Simulation summary

compound	space group	case	theory	calculated energy gap [eV]
V4Rh4Co	I4/mmm	(001) surface, 5.5 Å film	PBEsol	0.0